Computed values

Calculations on an O vacancy near the o-HfO2(100)/a-SiO2 interface (1.9 Å into the amorphous SiO2 from interface 1, at a site bonded to 2 Si) with TASK (remark: one site in one model; the defect moves or rebonds away from this site; not converged with the cell's size; the same calculation in HSE06 missed its lab check) yield a defect charge transition energy (+2/0) above the valence band edge of orthorhombic HfO2 of 1.92 eV.

With HISS, we obtain for an O vacancy near the o-HfO2(100)/a-Al2O3 interface (1.9 Å into the amorphous Al2O3 from interface 2, at a site bonded to 3 Al) (remark: one site in one model; not converged with the cell's size; a lower structure may be missing; the same calculation in HSE06 missed its lab check) a defect charge transition energy (+2/0) above the valence band edge of orthorhombic HfO2 of 4.44 eV.